First-principles data

PET-MAD-S 1.6 (machine-learned potential) predicts that CaIrP (P2_13) has a compression modulus of 110 GPa. hybrid DFT (HSE06) gives a neutral Rh-site vacancy (site 3 of 3) in La2IrRh3Ga4 (P-4m2) (supercell of 30 atoms) an electronic DOS in a window of about ±0.4 eV centered on the Fermi energy of 0.451 states/eV per atom. rev-vdW-DF2 predicts that a Sb atom occupying a W lattice site in TaWSe4 (P-6m2) (1/4 substitution) has an energy of substitution of 3.53 eV. LDA (VWN) gives Mg3AuZn2 (P4/mmm) a theoretical band-gap energy of 0.00 eV. rev-vdW-DF2 predicts that a TiAl5(010) slab (C2/m) (t_film = 17.1 Å) has an electronic DOS in a window of about ±0.2 eV centered on the Fermi energy of 0.590 states/eV per atom. r²SCAN+D3(BJ)-ATM predicts that a Zn atom occupying a Ga lattice site in CaPd2Ga3 (P6/mmm) (1/18 substitution) has an electronic DOS in a window of about ±0.4 eV centered on the Fermi energy of 0.409 states/eV per atom. BEEF-vdW gives a sheet of Ge2PtS2Te2 (C2/m) (1 layer) a CBM depth below vacuum of 5.15 eV. DFT (r2SCAN) gives a Ni atom occupying an Ir lattice site (site 2 of 3) in MgLa2Ir4Si3 (C222) (1/12 substitution) an energy of substitution of 1.22 eV. hybrid DFT (HSE06) predicts that the (101) surface of Cs3Au2Br (P4/mmm) (8.0 Å film) has an ionization energy of 3.20 eV. optB88-vdW gives a Cd2SPo(110) slab (I-42d) (t_film = 6.7 Å) an ionization energy of 5.21 eV. hybrid DFT (HSE06) gives a S atom occupying an O lattice site (site 1 of 3) in silicon dioxide (Ama2) (1/32 substitution) an energy of substitution of 3.71 eV. DFT (r2SCAN) predicts that InAlAsSb (Pmmn) has a theoretical band-gap energy of 0.00 eV. AM05 gives Zr2TiNi (P4mm) an electronic DOS in a window of about ±0.2 eV centered on the Fermi energy of 0.995 states/eV per atom and a ⟨vF⟩ of 2.520 10⁵ m/s. DFT-PBEsol gives TiTaNi2Si4 (Pmm2) a volume of 13.1 Å3/atom. DFT-PBEsol gives Mo substituting for Cr (8-fold site) in Cr5Ge3C (P63/mcm) (1 in 20) an electronic DOS in a window of about ±0.4 eV centered on the Fermi energy of 0.951 states/eV per atom, a spin polarisation in the vicinity of the Fermi level of 0.31 %, a total spin magnetic moment of the cell of 12.41 μ_B and a largest atomic spin magnetic moment of 0.715 μ_B. r²SCAN+D3(BJ) gives Pd3Cu13 (Amm2) an electronic DOS in a window of about ±0.4 eV centered on the Fermi energy of 0.286 states/eV per atom. MACE-MPA-0 (machine-learned potential) gives the (11-20) surface of ZrNbW2N4 (P-6m2) (7.3 Å film) a surface energy per unit area of 1.35 J/m2. DFT (r2SCAN) gives Cs2AgAuCl4F2 (Fmmm) a heat of formation of -1.53 eV/atom. rMS-RPBEl gives a CsS3(010) slab (P-1) (t_film = 9.1 Å) an ionization energy of 4.06 eV. DFT (r2SCAN) predicts that a TiMoSi(10-10) slab (P-62m) (t_film = 11.9 Å) has a theoretical band-gap energy of 0.00 eV. HISS predicts that a Mo3Ru2Ni(11-20) slab (P-6m2) (t_film = 8.2 Å) has an electronic DOS in a window of about ±0.2 eV centered on the Fermi energy of 0.685 states/eV per atom. DFT-PBEsol gives MgCeNi4 (F-43m) an a-axis length of 6.926 Å. r²SCAN-L gives a Bi atom occupying a Sn lattice site (site 1 of 3) in Sn3Sb4 (C2/m) (1/18 substitution) an electronic DOS in a window of about ±0.4 eV centered on the Fermi energy of 0.424 states/eV per atom. DFT (r2SCAN) gives a neutral Ti-on-Mn antisite in TiMnO4 (Cccm) (36-atom cell) a total spin magnetic moment of the cell of 15 μ_B and a largest atomic spin magnetic moment of 2.601 μ_B. DFT (r2SCAN) gives a neutral Cd-site vacancy (site 3 of 3) in Rh2Cd5 (Pbam) (supercell of 28 atoms) an electronic DOS in a window of about ±0.4 eV centered on the Fermi energy of 0.339 states/eV per atom. DFT (LDA) gives a neutral Hg-site vacancy (site 1 of 3) in Cd2Hg3STe4 (Cm) (30-atom simulation cell, with respect to the elemental phases) (remark: doubtful: it includes the strain energy of another functional's geometry) a formation energy E_f of 1.70 eV. optB88-vdW predicts that the (11-20) surface of Sr2PtAl (R3m) (6.5 Å film) has an electronic DOS in a window of about ±0.2 eV centered on the Fermi energy of 0.790 states/eV per atom. PBEsol+DMFT gives a CoNi4Cu5(100) slab (C2/m) (t_film = 12.4 Å) a largest screened d-shell local moment in the paramagnetic phase of 1.305 μ_B, a highest instantaneous on-site magnetic moment of the d electrons of 1.723 μ_B and an effective mass enhancement of 2.958. optB88-vdW predicts that a (001)-oriented film of La2Ni3Si2 (~12 Å thick, indexed on the ordered crystal's axes, outermost Ni replaced by Pd) has a work function Φ of 4.02 eV. hybrid DFT (HSE06) predicts that Li4Ba3Bi4 (C2/m) has an electronic DOS in a window of about ±0.4 eV centered on the Fermi energy of 0.115 states/eV per atom. WC gives a neutral S-on-P antisite defect in a sheet of AlPSiS (48-atom simulation cell, with respect to the elemental phases) (remark: doubtful: it includes the strain energy of another functional's geometry) a formation energy E_f of 0.30 eV. DFT (r2SCAN) gives Ag substituting for Ni (site 1 of 2) in La4Ni3O8 (I4/mmm) (1 in 6) a largest atomic spin magnetic moment of 0.833 μ_B.